{"compound": "Si with 1×10¹³ cm⁻³ Ga at +0.6% strain", "method": "effective-mass theory with HSE06 parameters and dopant level", "E_b [meV]": 42.0}